Computed values

compound & symmetry & system & expt. & functional & result \\
\hline
HfSi4CGe4 & R3m & - & - & DFT-PBEsol & heat of formation 0.34 eV per atom \\
BaTiO3 & #38 & under uniaxial strain of -0.75% in the [001] direction & unstrained BaTiO3 (tetragonal, P4mm): smallest direct gap 3.05 eV (single crystal, 298 K, from k^2 extrapolation, optical absorption edge) & DFT (LDA) & computed Eg (direct) 2.095 eV \\